Simulation summary

Ta2CuAl5 (P4/mmm, tetragonal), neutral Ta monovacancy (VTa) (next to 12 Al), 32-atom cell, chemical potentials of the pure elements by GAM => defect formation enthalpy ΔH_f 3.2 eV
Pb2SSe (Cm, monoclinic), neutral S monovacancy (VS) (site 2 of 3), 36-atom cell, chemical potentials of the pure elements by r2SCAN+SOC (remark: doubtful: it includes the strain energy of another functional's geometry) => defect formation enthalpy ΔH_f 2.1 eV
SrAl3Si (I4mm, tetragonal), neutral Si monovacancy (VSi), 45-atom cell, chemical potentials of the pure elements by PET-MAD-S 1.6 (machine-learned potential) => defect formation enthalpy ΔH_f 1.2 eV
Al4NP2As (Pmm2, orthorhombic), neutral N monovacancy (VN), 32-atom cell, chemical potentials of the pure elements by PET-OMat-S (machine-learned potential) => defect formation enthalpy ΔH_f 2.8 eV
Pt2Pd4GeSi2 (P1, triclinic), neutral Si monovacancy (VSi) (site 2 of 2), 27-atom cell, chemical potentials of the pure elements by r2SCAN+D3(BJ)+SOC (remark: doubtful: it includes the strain energy of another functional's geometry) => defect formation enthalpy ΔH_f 3.0 eV
ZrPd2Si2 (I4/mmm, tetragonal), neutral Si monovacancy (VSi), 25-atom cell, chemical potentials of the pure elements by DFT-HSE06 (remark: doubtful: it includes the strain energy of another functional's geometry) => defect formation enthalpy ΔH_f 2.3 eV
SnGe9Si6 (R3m, rhombohedral), neutral Si monovacancy (VSi) (site 1 of 6), 48-atom cell, chemical potentials of the pure elements by vdW-DF2 (remark: doubtful: it includes the strain energy of another functional's geometry) => defect formation enthalpy ΔH_f 1.2 eV
Cs2AsBr5 (I4mm, tetragonal), neutral Br monovacancy (VBr) (site 1 of 2), 32-atom cell, chemical potentials of the pure elements by DFT (LDA) (remark: doubtful: it includes the strain energy of another functional's geometry) => defect formation enthalpy ΔH_f 2.2 eV